Simulation summary

Ti3W2B4C3 (P-6m2) was studied in r2SCAN, where its formation energy per atom equals -0.69 eV atom⁻¹.

Within r2SCAN, a (11-20)-oriented surface of trigonal Be3Al2C3 (P3m1) is found to have a surface energy γ of 1.94 J/m².

LiBe4In4Al5Si6N20 (Pc) was studied in G0W0 with the Bethe-Salpeter equation (from r²SCAN), where its lowest direct exciton energy (G0W0+BSE) equals 4.87 eV and its theoretical excitonic binding energy entering the optical bandgap equals 0.25 eV.

Within HSE06, orthorhombic MgAlVO4 (Imma) is found to have a theoretical band gap of 2.80 eV.